Simulation summary

Q: What does PBE give for Ge2 O6 Sn1 Ti1 (space group P4/mmm, No. 123)?
A: The m_h* (harmonic average over directions) is 1.361 m_e.

Task: estimate the PBEsol result for Al12As9SbP2 (space group Pm) (+2.4% biaxial strain in the (010) plane, other dimensions held).
Answer: m_h* (harmonic average over directions) 0.223 m_e